Computed values

r2SCAN-D4//ωB97X-D3(BJ) run on gas-phase reaction Ti(N(CH3)2)4 + Si(OH)(NH2)3 → Ti(OSi(NH2)3)(N(CH3)2)3 + HN(CH3)2, second reactant: a molecular model of a silanol on nitride; surface modeled: silicon nitride (remark: not checked against measurements) finished: ΔrH(298 K) = -83.1 kJ/mol
PBEsol on r2SCAN geometries run on tetragonal MoSi2 (I4/mmm), titanium-for-molybdenum substitution, rich limits from the elemental reference phases or the onset of spontaneous vacancy formation, neglecting secondary compound phases (remark: not checked against measurements; may not be converged with the cell's size) finished: defect formation energy of dissolved Ti, Mo-rich chemical potentials, bulk Ti reference = 0.28 eV, defect formation energy of dissolved Ti, Si-rich chemical potentials, bulk Ti reference = -1.53 eV
r2SCAN on HSE06 geometries run on Si, ruthenium in an interstitial position, charge -1, spin 1/2, about D2d symmetry, nucleus: Si with 4 Si at 2.35 to 2.36 Å, 5.94 Å from the atom with the most spin, mean of 4 alike finished: N↑ − N↓ in the atom's Voronoi cell = -0.002 electrons
ωB97M-V//ωB97X-D3(BJ) run on gas-phase dissociation AlH2(NEtMe2)⁺ → AlH2⁺ + NEtMe2 (remark: not checked against measurements) finished: energy of dissociation at 0 K = 3.20 eV
harmonic transition-state theory on rev-vdW-DF2 run on the reaction Ir(CH2CHCH2)(CO)3* + H* → Ir(CO)3* + CH3CHCH2* on Ir(111) (remark: this method missed its lab check on barriers; the saddle is only one stage's, and another may be higher; a lower path, on which other bonds change too, may exist; the barrier may be far too high, as the path may not begin at the reactant's lowest pose; DFT didn't follow the whole path) finished: common logarithm of the rate constant of the back reaction in s⁻¹ per site, at 300 °C and unit coverages = -2.9
HSE06 ΔSCF on r2SCAN+rVV10 geometries run on α-cristobalite SiO2(101) surface with 4.9 single silanol groups per nm², Si atom (in C7H9O2Si; bonded to 2 O and C, and to O of the surface) of the adsorbed product of the step O-SiPh(OMe)2* + H2O → O-SiPh(OH)(OMe)* + MeOH (earlier: SiPh(OMe)3 binds at O-H and loses OMe as MeOH), surface concentration Γ = 0.61 nm⁻² (remark: not checked against measurements; the product may have lower forms) finished: core-level Si 2p3/2 binding-energy shift (relative to Si bonded to 3 O and C in gaseous SiPh(OMe)3) = 0.59 eV
r²SCAN run on amorphous indium gallium zinc oxide with an atomic ratio of In:Ga:Zn = 2:1:1, O atom (bonded to 2 In and 1 Ga; 3.18 Å from the defect) at an O vacancy (charge 0; the missing O was bonded to 2 Ga and 1 Zn; nearest metals Ga at 1.4 Å, Ga at 1.5 Å, Zn at 2.1 Å, Ga at 2.8 Å and Ga at 3.7 Å) (remark: such values missed their lab check; a learned potential made the glass) finished: nuclear quadrupole coupling constant C_Q of ¹⁷O = -4.52 MHz, EFG asymmetry parameter η = 0.80
r2SCAN+rVV10 run on fluorosilicate glass (SiOF) with 7% F (modelled as Si36F8O68), reaction Si-O + NH3 → Si-NH2 + H-O of one molecule with one Si-O bond, at one 1.61 Å bond picked for a low transition state, with the attacked Si bonded to 1 F and 3 O, and the leaving O to 2 Si at an angle of 135° to the bond, at the transition state (remark: the glass is a bond-switching model) finished: imaginary wavenumber ν̃‡ with the spectator glass atoms fixed = 235 1/cm, r(Si_attacked–O_leaving) = 2.50 Å, interatomic distance from the attacked Si center to the N of the reacting molecule = 1.80 Å, distance d(N–H) between the molecule's N and the H being transferred = 1.13 Å, d(O_leaving–H_transferred) = 1.44 Å
transition-state theory on rev-vdW-DF2//r2SCAN+rVV10 run on H-precovered Si(001)-(2×1), reaction site excepted, with one Ga atom in the subsurface directly under the site, reaction Ge2H6(g) → GeH3* + GeH3* (dissociative adsorption) at the two atoms of one dimer (bare Si and bare Si), cell cross-section 2.36 nm² parallel to the surface (remark: r2SCAN+rVV10 missed its lab check on barriers) finished: log₁₀ of the rate of crossing the barrier from the gas, per free site, in s⁻¹, at p = 1 Torr and T = 400 °C = 1.7, log₁₀ of the rate of crossing the barrier from the gas, per free site, in s⁻¹, at p = 1 Torr and T = 600 °C = 1.8, log₁₀ of the rate of crossing the barrier from the gas, per free site, in s⁻¹, at p = 1 Torr and T = 800 °C = 1.9, log₁₀ of the rate of crossing the barrier from the gas, per free site, in s⁻¹, at p = 1 Torr and T = 1000 °C = 2.1, log10 of the rate coefficient in s⁻¹ for crossing the barrier out of the adsorbed state at 400 °C = 9.9, log10 of the rate coefficient in s⁻¹ for crossing the barrier out of the adsorbed state at 600 °C = 10.6
r2SCAN on HSE06 geometries run on 4H-SiC (P63mc), Cu on Si's site, 4H polytype, charge 0, spin 3/2, on the hexagonal site of Si, about C3v symmetry, nucleus: Cu with 4 C at 2.01 to 2.02 Å, part of the defect and with the most spin (remark: transition-metal guests' couplings missed their lab check; the orbital term is left out, and may be large) finished: ⁶³Cu anisotropic hyperfine constant b (A∥ = a + 2b) = -0.14 MHz
r2SCAN+rVV10//rev-vdW-DF2 run on the reaction CH2CH* → C2H2* + H* on Al/Co-terminated CoAl(110) (remark: not checked against measurements; the slab's lower magnetic state isn't used) finished: reaction energy relative to isolated adsorbed species, without coadsorbate interactions = -0.98 eV
rev-vdW-DF2 run on anatase-type TiO2 with a clean exposed (101) plane, ordered monolayer of the carboxylic acid C19H38O2 (R-COOH → RCOO* + H*, R = octadecyl, H* on a surface anion), 3.45 molecules per square nanometre, with 2 in the computational cell (remark: this kind of calculation missed its lab check) finished: ML thickness (top atom of uncoated substrate to top atom of film, leaving out H) = 16.1 Å